{"compound": "O-modified TiN(100) (22.4 O nm⁻² added to the bare surface)", "system": "recoil ejection of Ti from the surface, single recoil event of 14.77 eV, Ti knocked outward at 0° to the surface normal, starting 2.15 Å below the highest atom, 5 Ti-O bonds to the substrate, 0.71 nm² supercell at 0 K", "method": "r2SCAN molecular dynamics", "peak restoring force on Ti [eV/Å]": 5.36, "Ti rise at F_max [Å]": 0.36, "ejection angle from the surface normal as the Ti clears the surface [degrees]": 4, "kinetic energy of the outgoing titanium atom transverse to the surface normal as it comes free [eV]": 0.00, "total kinetic energy of the slab atoms at the moment the Ti comes clear [eV]": 2.29, "maximum displacement magnitude among slab atoms when the Ti recoil has just cleared the surface [Å]": 0.65}